Calculated properties

ThZrO4 (space group P2/c) by HSEsol -> ΔHf -3.9 eV per atom
B4AsP3 (space group Pmn21) by r2SCAN meta-GGA -> ΔHf -0.4 eV per atom
Cu3Cd2Ge (space group P4132) by r2SCAN meta-GGA -> ΔHf 0.0 eV per atom
Bi2GeS4 (space group R-3m) by r²SCAN+D4 -> ΔHf -0.3 eV per atom
Na2Li7Mg3Au6In3Sn3 (space group P3m1) by r²SCAN+rVV10 -> ΔHf -0.5 eV per atom
Cd3BeTe4 (space group P63mc) by r²SCAN+rVV10 -> ΔHf -0.5 eV per atom
MnFeVSb2(PO4)6 (space group R3) by r²SCAN+U -> ΔHf -2.2 eV per atom
MoSb11As12Te36 (space group Pm) by r²SCAN+rVV10 -> ΔHf 0.0 eV per atom
Nb3Sb4Te3 (space group Im-3m) by r2SCAN meta-GGA -> ΔHf -0.3 eV per atom
Ba3Ni2Ge2S3 (space group I4/mmm) by r²SCAN+rVV10 -> ΔHf -1.4 eV per atom
h-BN-type zinc monoxide (space group P63/mmc) by HSE06 hybrid DFT -> ΔHf -1.5 eV per atom [experimental value: ZnO (zincite, P63mc): formation enthalpy = -348.28 kJ/mol (298 K)]
YIrH6 (space group R-3m) by r2SCAN meta-GGA -> ΔHf -0.5 eV per atom
Hf9Pd8Sn7 (space group F-43m) by r2SCAN meta-GGA -> ΔHf -0.7 eV per atom
Be2SnSiN4 (space group I-4) by r2SCAN meta-GGA -> ΔHf -0.9 eV per atom
Zr3SiB5 (space group P-3m1) by r2SCAN meta-GGA -> ΔHf -0.9 eV per atom
MgPdTeO6 (space group P42nm) by r2SCAN meta-GGA -> ΔHf -1.3 eV per atom
TiRhAl5 (space group P4/mmm) by r2SCAN meta-GGA -> ΔHf -0.6 eV per atom
Zr (zirconium) (space group P6/mmm), NM calculation by r2SCAN meta-GGA -> ΔHf 0.3 eV per atom
Cs2HfO3 (space group Cmcm) by r²SCAN+rVV10 -> ΔHf -2.8 eV per atom
Ba2LaCu2Si2 (space group R-3m) by r²SCAN+rVV10 -> ΔHf -0.5 eV per atom
KTl3(SeO3)2 (space group C2/m) by HSE06 hybrid DFT -> ΔHf -1.0 eV per atom
Bi3SbSe6 (space group Pmc21) by r²SCAN+rVV10 -> ΔHf -0.4 eV per atom
LiGa2AsS2 (space group I-4m2) by r²SCAN+rVV10 -> ΔHf -0.9 eV per atom
BN (boron nitride) (space group F-43m) by HSE06 hybrid DFT -> ΔHf -1.3 eV per atom [experimental value: formation enthalpy = -266.8 kJ/mol (cubic (c-BN), 298 K, fluorine combustion calorimetry)]